Compound; System; Method; Remark; Mean energy of the minority-spin Ce f level in the conduction band (above the valence band edge) [eV]; Bottom of the minority-spin Ce f level in the conduction band (above the valence band edge) [eV]; Top of the minority-spin Ce f level in the conduction band (above the valence band edge) [eV]; Filling of the minority-spin Ce f level in the conduction band [%]; Share on Ce of the minority-spin Ce f level in the conduction band [%]
InGaZnO4 (space group R3m) doped with 1.4×10²¹ cm⁻³ Ce on 11.1% of the In sites; Ga/Zn layer-ordered crystal, periodic neutral dopants, pristine r2SCAN cell, no SOC; TASK on r2SCAN geometries; "not checked against measurements; dopant states pin the Fermi level, so the carrier count is an estimate"; 5.28; 5.10; 5.59; 0.0; 92